| Formula | Case | Theory | Bonded Ti–N distance [angstrom] | Ti(surface)-C(adsorbate) bond distance [angstrom] |
|---|---|---|---|---|
| clean TiN(100) surface | surface Ti atom (bonded to 5 N, and to C of the adsorbate; level with the adsorbate-free surface's top heavy atom) beside intact adsorbed CO, adsorbed at an areal density of 0.86/nm² | r2SCAN+rVV10 | 2.14 | 2.14 |